Computed values

reaction CoH(PF3)4(g) + 1/2 H2O2(g) → Co(s) + 4 PF3(g) + H2O(g); ωB97M-V with measured sublimation enthalpies (remark: this method missed its lab check); reaction enthalpy ΔH at T = 298 K -1.01 eV
reaction Ru(C6H6)(chd)(g) + AlH3(N(CH3)3)(g) → RuAl(s) + C6H6(g) + 3/4 N(CH3)3(g) + 13/4 C2H4(g) + 1/4 HCN(g), chd: 1,3-cyclohexadiene; ωB97M(2) with measured sublimation enthalpies and rev-vdW-DF2's formation energy of the solid (remark: the same calculation in ωB97M-V missed its lab check); reaction enthalpy ΔH at T = 298 K -0.19 eV